{"compound": "Rh(CH2CHCH2)3(ads) → Rh(CH2CHCH2)2(ads) + CH2CHCH2(ads) on O-covered Rh(211), initial O coverage 7.9 atoms nm⁻²", "system": "simulation cell of 1.78 nm² in the surface plane", "method": "harmonic transition-state theory on optB88-vdW//rev-vdW-DF2", "remark": "the same calculation in rev-vdW-DF2 missed its lab check on clean surfaces' barriers; may be too fast, as any rise to the separated fragments isn't counted", "lg(k_fwd/s⁻¹) at 200 °C": 11.0, "lg(k_fwd/s⁻¹) at 300 °C": 11.4, "lg(k_fwd/s⁻¹) at 400 °C": 11.8, "log10(reaction probability per collision from the gas) at 300 °C, site blocking by the layer ignored": 0.0}
{"compound": "the reaction Ru(Me-amd)2(CO)2* → Ru(Me-amd)2(CO)* + CO* on Ru(0001) precovered with 1.3 Me-amd per nm²", "system": "1.59 nm² cell, Me-amd: N,N'-dimethylacetamidinate", "method": "harmonic transition-state theory on rev-vdW-DF2", "remark": "this method missed its lab check on clean surfaces' barriers; the search may have missed a lower arrangement of the layer; may be too fast, as any rise to the separated fragments isn't counted", "lg(k_fwd/s⁻¹) at 200 °C": 11.3, "lg(k_fwd/s⁻¹) at 300 °C": 11.7, "lg(k_fwd/s⁻¹) at 400 °C": 12.0, "log10(reaction probability per collision from the gas) at 300 °C, site blocking by the layer ignored": 0.0}
{"compound": "reaction Ir(C2H4)2(Cp)* + H* → Ir(C2H4)2* + CpH* on Ir(211) precovered with 5.5 H per nm²", "system": "simulation cell of 1.82 nm² in the surface plane", "method": "harmonic transition-state theory on RPBE//rev-vdW-DF2", "remark": "an adsorbate's ring lies on the surface, and has nearly left its metal; an earlier saddle may be higher; may be too fast, as any rise to the separated fragments isn't counted", "log10(k_f/s⁻¹) at 200 °C, per site at unit coverages": 7.5, "log10(k_f/s⁻¹) at 300 °C, per site at unit coverages": 8.5, "log10(k_f/s⁻¹) at 400 °C, per site at unit coverages": 9.2}
{"compound": "elementary step MoF6* + Al* ⟶ MoF5* + AlF* on Al-precovered Mo(110) at 14.3 Al per nm²", "system": "simulation cell of 1.12 nm² in the surface plane", "method": "harmonic transition-state theory on RPBE//rev-vdW-DF2", "remark": "an adsorbed state may be short-lived; the path may rise further; only an estimate, as no saddle converged; may be too fast, as any rise to the separated fragments isn't counted", "log10(k_f/s⁻¹) at 200 °C, per site at unit coverages": 6.2, "log10(k_f/s⁻¹) at 300 °C, per site at unit coverages": 7.1, "log10(k_f/s⁻¹) at 400 °C, per site at unit coverages": 7.8}